Calculated properties

Q: What does r2SCAN give for ordered Ba₂.₅Sr₀.₅S₂O [C2/m] (remark: doubtful: the cell and its end members may not have kept one structure)?
A: The mixing energy relative to Ba₅SrO₆ and Ba₅SrS₆ in the C2/m structure is 98.43 meV atom⁻¹.